Calculated properties

ordered GeSe0.25S0.75 (P-1, No. 2), phosphorus on the germanium site (PGe), ordered alloy, Wyckoff position 2i with 2 S and 1 Se neighbors at an average distance of 2.47 Å
functional: r2SCAN+rVV10
Bader charge of the P atom (defect charge +1): 0.73 e
Bader charge of the P atom (defect charge -1): 0.21 e